Calculated properties

Crystal & Symmetry & Case & Method & Lowest optical-branch frequency at the BZ center (negative for an imaginary mode) [cm⁻¹] \\
\hline
trigonal Cu$_2$InAlO$_4$ & P$\bar{3}$m1 & uniaxial strain ε = +3.6% along [1$\bar{1}$00] & PBE & 51.11 \\